First-principles data

We ran r2SCAN0 on tetragonal Rb2HCl [P4/mmm] (remark: doubtful: it includes the strain energy of another functional's geometry) and found that its ΔE_mix vs. Fm-3m RbCl and Fm-3m RbH is 26.06 meV atom⁻¹.